DFT results

trigonal Pb2CdI6 (space group P-31m) by SCAN+rVV10 (remark: doubtful) => mean electron effective mass 0.60 electron masses
Li2CdSiSeSTe2 (space group Cm) by TASK => mean electron effective mass 0.30 electron masses
tetragonal Zr2Pt2GaAs (space group I-42d) by DFT-PBEsol => mean electron effective mass 0.69 electron masses
trigonal Be3Zn3SeTe5 (space group P3m1) by DFT-PBEsol => mean electron effective mass 0.18 electron masses